Computed values

compound; symmetry; case; functional; transverse wave speed c_T in a polycrystalline solid [km/s]; θ_D from elastic constants [K]
NaCaIrH6; P42/mmc; -; GGA-PBEsol; 2.546; 388.4
Cd3STe2; Imm2; on the lattice of Hg3STe2; GGA-PBEsol; 1.667; 176.8
ordered AlAs0.8P0.2; I-4; -; r²SCAN; 3.668; 430.6
HfZrTiN3; P21/m; -; PET-MAD-S 1.6 (machine-learned potential); 3.938; 582.5
TiNi4; R-3m; -; GGA-PBEsol; 2.861; 426.1
Ba2HfOS3; Immm; -; GGA-PBEsol; 2.584; 299.9
Sr6AgPt; P-3; -; PET-OMat-S (machine-learned potential); 1.611; 149.7
Sr2NiO3Br; P4/nmm; -; GGA-PBEsol; 2.257; 293.4